Simulation summary

Mo2C(101) [Pbcn]/W2C(101) [Pbcn], lattice match 2 by r2SCAN+rVV10 → work of separation per unit area 7.10 J/m^2, minimum distance across the interface d_min 2.09 Å, contact potential difference V_CPD 0.187 eV
NiAl(110)/Ta-terminated ε-TaN-type TaN(0001) interface by r2SCAN+rVV10 → interface separation energy 5.07 J/m^2, effective work of adhesion min(W_sep, 2γ_metal) 4.00 J/m^2, contact angle θ 0 °, equilibrium interfacial distance d0 2.02 Å
Nd2O2Te(103) [I4/mmm]/Dy2O2Te(103) [I4/mmm] by r2SCAN+rVV10 → work of separation per unit area 1.90 J/m^2, minimum distance across the interface d_min 2.22 Å, interface dipole (ID) -0.359 eV
ThNi2(0001) [P6/mmm]/Sr3P2O8(0001) [R-3m] by r2SCAN+rVV10 (remark: this method failed a lab check: work of separation) → work of separation per unit area 0.688 J/m^2
Cmc21 MoP2(111) on Pbcn CaB2O4(001) by r2SCAN+rVV10 (remark: this method failed a lab check: work of separation) → work of separation per unit area 0.549 J/m^2
As2Se3(010) [P21/c]/BiSe2(100) [C2/m] by r2SCAN+rVV10 → work of separation per unit area 0.470 J/m^2, minimum distance across the interface d_min 3.03 Å, interface dipole (ID) -0.257 eV
TaSi2(10-10) [P6422]/LaCuOS(102) [P4/nmm] by r2SCAN+rVV10 (remark: this method failed a lab check: work of separation) → work of separation per unit area 2.03 J/m^2
Cd(0001) [P63/mmc]/LaBO3(101) [Pnma] by r2SCAN+rVV10 (remark: this method failed a lab check: work of separation) → work of separation per unit area 0.571 J/m^2